{"compound": "SnO2 (P42/mnm) with Ta on 6.25% of the Sn sites (1.7×10²¹ cm⁻³)", "system": "periodic array of neutral dopants, at the undoped r2SCAN lattice, site symmetry mmm", "method": "r²SCAN", "remark": "not checked against measurements", "mean nearest-neighbor distance of Ta [Å]": 1.998, "shortest nearest-neighbor distance of Ta [Å]": 1.995, "longest nearest-neighbor distance of Ta [Å]": 2.003, "displacement of Ta from the lattice site [Å]": 0.00, "mean nearest-neighbor distance of the replaced atom in the undoped host [Å]": 2.064}
{"compound": "Ta-doped 2H-MoTe2 (P63/mmc, 12.5% of Mo sites substituted, 1.6×10²¹ cm⁻³)", "system": "bulk layered crystal, periodic array of neutral dopants, at the undoped r2SCAN+rVV10 lattice, site symmetry -6m2", "method": "r2SCAN+rVV10", "remark": "not checked against measurements", "mean nearest-neighbor distance of Ta [Å]": 2.755, "displacement of Ta from the lattice site [Å]": 0.00, "mean nearest-neighbor distance of the replaced atom in the undoped host [Å]": 2.722}